DFT results

formula; symmetry; system; theory; remark; result
amorphous In-Ga oxide (In:Ga = 2:1); -; "Ga atom (bonded to 4 O; to 5 O without the defect; 3.39 Å from the defect) at an O vacancy holding one H (charge -1; as H on metal; the missing O was bonded to 1 In and 2 Ga; nearest metals In at 1.5 Å, Ga at 2.1 Å, Ga at 2.1 Å, In at 3.2 Å and Ga at 3.4 Å)"; HSE06 on r2SCAN geometries; "such values missed their lab check; a learned potential made the glass; the structure isn't a minimum in HSE06; it may ionize in a larger cell; metals trap two of the electrons, and in HSE06 such forms are almost never as stable as charge +1"; ⁷¹Ga quadrupole coupling C_Q (eQV_zz/h) -18.2 MHz
amorphous indium-zinc oxide (1:1 In:Zn); -; "O atom (bonded to 2 In and 1 Zn; 3.59 Å from the defect) at an O vacancy holding one H (charge +1; as H on metal; the missing O was bonded to 1 In and 2 Zn; nearest metals Zn at 1.8 Å, In at 2.1 Å, Zn at 2.4 Å, Zn at 3.4 Å and Zn at 3.5 Å)"; DFT (r2SCAN); "not checked against measurements; a learned potential made the glass; the structure isn't a minimum in HSE06; without the cell's charged background, about 0.2 eV higher per unit of positive charge; with the core hole its sign may differ"; "initial-state O 1s core-level binding energy shift relative to the O average in the defect-free film -0.06 eV; O 1s binding energy shift in the initial-state approximation, relative to the same atom without the defect 0.17 eV"
Rh(111) + 12.1 N/nm² (adsorbed on the bare surface); -; reaction N(g) → N(surface), 0.75 nm² cell; r2SCAN+rVV10; "this method missed its lab check; a rebuilt layer, which a real surface needn't reach; r2SCAN+rVV10's magnetism here may be an artefact"; mean differential reaction energy over the range from zero to this coverage -4.56 eV
Si-Ge bond breaking by HF2⁻(aq) in SiGe modeled as a SiH2(GeH3)-GeH3 cluster; -; 6 further explicit waters, etchant at 1 mol/L, associative path; ωB97M-V/C-PCM//B3LYP-D4; "this method missed its lab check; in ωB97M-V/SMD it lies below a neighboring minimum, so is no barrier from that side"; ΔG_TS4 relative to the sum of the isolated reactants (H transfer, T = 25 °C) 69.8 kJ mol⁻¹
isolated Ni adatom on Al(111) under 1.5% biaxial tensile strain; -; -; RPBE; not checked against measurements; "E_d (hopping, easiest direction) 0.087 eV; E_a (exchange mechanism, adatom with surface atom) 0.075 eV"
O2/ZrN(100) adsorption system with a bare substrate; -; coverage 0.73 per nm², intact; rev-vdW-DF2; the same calculation in r2SCAN+rVV10 missed its lab check; adsorption energy (negative if bound) -3.84 eV
the aqueous cleavage of the Si-Ge bond of SiF3-Ge(GeH3)3 (a cluster model of SiGe) by water; -; 3 further explicit waters, in pure water, associative path; ωB97M-V/SMD//B3LYP-D4; this method missed its lab check; ΔE_el(separated reactants → product complex) -100.6 kJ mol⁻¹
orthorhombic TiSi2 (titanium disilicide); No. 70; V_Ti–Ar complex, Ar next to 4 Ti and 10 Si, one Si atom moved from its own site to a site of Ti; DFT (r2SCAN); rough, from a coarse k-mesh; relaxation volume 13.7 Å³
S diffusion along the Σ13 (431)[-111] symmetric tilt grain boundary in fcc Cu; -; -; DFT (PBEsol); the same calculation in r2SCAN missed its lab check; "vacancy-mediated migration barrier of substitutional S on Cu sites along [-111], as an S–vacancy pair 1.22 eV; vacancy-mediated migration barrier of substitutional S on Cu sites along [2-57], as an S–vacancy pair 1.22 eV"
amorphous gallium-zinc oxide (1:1 Ga:Zn); -; "O atom (bonded to 1 Ga and 3 Zn; 2.81 Å from the defect) at an O vacancy with one H 4.0 Å away (charge -1; as H on metal; the missing O was bonded to 2 Ga and 2 Zn; the metals nearest to the vacant site are Ga at 1.3 Å, Zn at 1.8 Å, Zn at 2.1 Å, Zn at 3.2 Å and Zn at 3.4 Å)"; LAK on r2SCAN geometries; "such values missed their lab check; a learned potential made the glass; metals trap two of the electrons"; ¹⁷O quadrupolar coupling constant C_Q 2.41 MHz
diamond (carbon); -; cobalt on a lattice site, charge -2, spin 3/2, about Td symmetry, nucleus: C with 4 C at 1.54 Å, 4.62 Å from the atom with the most spin, mean of 4 alike; r2SCAN on HSE06 geometries; in a test radical the isotropic part was over 25% off the all-electron value; "isotropic ¹³C hyperfine coupling constant 2.05 MHz; ¹³C anisotropic hyperfine parameter b (A∥ = a + 2b) 0.14 MHz"
beta-Si3N4 (0001) surface, 6.0 NH2/nm² + 6.0 NH/nm²; -; reaction N-H* + HfBr4 → N-HfBr3* + HBr (first ligand exchange), 1.50 nm² cell; rev-vdW-DF2//r2SCAN+rVV10; not checked against measurements; E_ads before reaction (negative = bound) -0.99 eV
atomic H adsorbed on Al-terminated θ-CuAl2(001) precovered with 1.1 iPr-amd per nm²; -; 1.83 nm² cell, iPr-amd: N,N'-diisopropylacetamidinate; rev-vdW-DF2; "this method missed its lab check on clean surfaces; the clean surface's cell may differ in width"; change in adsorption energy relative to the clean surface (positive = weaker binding) -0.10 eV
ruthenium (10-10) (clean starting surface, added oxygen coverage 13.1 nm⁻²); -; recoil ejection of O from the surface, kick along the outward normal to the O atom, which has 2 O-Ru bonds to the surface and is outermost, 0.92 nm² cell at 0 K; DFT (r2SCAN); this method missed its lab check on differences between elements' cohesive energies; frozen-geometry removal energy E_rem of neutral O 4.79 eV
Si–N bond cleavage in Si(NH2)(OH)2-NHSiH3 (a silicon nitride cluster model) by OH⁻ with N(CH3)4⁺ in aqueous solution; -; 3 further explicit waters, etchant at 1 mol/L, its parts already together, associative path; LC-ωPBE-D3(BJ)/SMD//B3LYP-D4; "this method missed its lab check; probably overstates the barrier, as another protonated group would leave first; ωB97M-V's Si-N barriers are far below those from measured etch rates"; "maximum Gibbs energy rise from the reactants or any minimum to a later transition state at 25 °C 61.8 kJ mol⁻¹; log10 of the Eyring rate constant per bond (s⁻¹) at 25 °C and 1 M preassociated etchant 2.0"
clean MgO(100) surface; -; "C atom (bonded to 3 H and C; one of 3 alike) of intact adsorbed GaEt3, coverage 0.71 per nm²"; r2SCAN ΔSCF on r2SCAN+rVV10 geometries; not checked against measurements; "ΔBE(C 1s) vs. C bonded to 3 H and C in GaEt3(g) -1.20 eV; initial-state part of the C 1s shift (relative to C bonded to 3 H and C in gaseous GaEt3) -0.36 eV; final-state (screening) part of the C 1s shift relative to C bonded to 3 H and C in gaseous GaEt3 -0.84 eV"